Computed values

1. Ru2NiGa3 in P4/mmm: vdW-DF electronic DOS in a window of about ±0.4 eV centered on the Fermi energy 0.585 states/eV per atom